Computed values

At the r²SCANh level, In31GaN32 in Pm-3m shows an atomic volume of 12.4 Å³/atom.